Computed values

With r2SCAN+rVV10, we obtain for the etch step F2(g) → 2 F (together on 1 S) (F2 breaking its F-F bond) on monolayer WS2 (1.39 nm² cell) (remark: charges from the smooth valence density) a total Bader charge of the gas-derived atoms in the adsorbed product state of -1.21 e.
With r2SCAN+rVV10, we obtain for the etch step *GaF2 + F2(g) → *GaF2-F + F (on 1 P), where F is shared with Ga (F2 splitting its F-F bond; once the site has reacted with 2 F2) on adsorbate-free GaP(110) (1.25 nm² cell) (remark: a surface atom is also pulled from its site; charges from the smooth valence density) a total Bader charge of the gas-derived atoms in the adsorbed product state of -1.54 e.
With r2SCAN+rVV10, we obtain for the etch step COF2(g) → COF (on 1 N) + F (on 1 Si) (COF2 breaking its C-F bond) on bare β-Si3N4(10-10) (1.32 nm² cell) (remark: charges from the smooth valence density) an overall Bader (AIM) charge on the atoms of gas-phase origin at the TS geometry of -0.08 e and a total Bader charge of the gas-derived atoms in the adsorbed product state of -0.50 e.
Calculations on the etch step F2(g) → F (on 1 O) + F (on 1 Sn) (F2 breaking its F-F bond) on clean rutile SnO₂(110) surface (1.29 nm² cell) with r2SCAN+rVV10 (remark: sensitive to the slab's thickness; charges from the smooth valence density) yield a total Bader charge of the gas-derived atoms in the adsorbed product state of -0.86 e.
With r2SCAN+rVV10, we obtain for the etch step CHF3(g) → CHF2 (on 1 As) + F (on 1 Ga) (CHF3 breaking its C-F bond) on adsorbate-free GaAs(110) (1.35 nm² cell) (remark: charges from the smooth valence density) an overall Bader (AIM) charge on the atoms of gas-phase origin at the TS geometry of -0.24 e and a total Bader charge of the gas-derived atoms in the adsorbed product state of -0.97 e.
With r2SCAN+rVV10, we obtain for the etch step *GaF + HF(g) → *GaF-F + H (on 1 O), where F is shared with In (HF splitting its H-F bond; once the site has reacted with 1 HF) on amorphous InGaZnO₄ with no adsorbates or capping groups (at a site with one Ga that starts bonded to O at 1.87, O at 1.89, O at 1.90, O at 1.94 and F at 2.20 Å, 1.16 nm² cell) (remark: one patch of a glass that a learned potential made; the product is barely a minimum; the reference surface relaxed to a lower form; charges from the smooth valence density) a total Bader charge of the gas-derived atoms in the adsorbed product state of -0.09 e.